compound	symmetry	case	theory	unpaired electrons (charge +2)	unpaired electrons (charge +1)	unpaired electrons (charge 0)	unpaired electrons (charge -1)
MgZn₂(AsO₄)₂	P2₁/c	Si substitutional on As (Si_As)	r2SCAN with HSE06 band edges	1	0.00	1	0.00